First-principles data

Ca2Ni3GaSi4 in C222, Pd substituting for Ni (4-fold site), 1 in 9 by mBEEF (remark: doubtful: it includes the strain energy of another functional's geometry) => energy of substitution -0.81 eV
KLiCd3O4 in No. 8 by PBEsol => bulk modulus B 73 GPa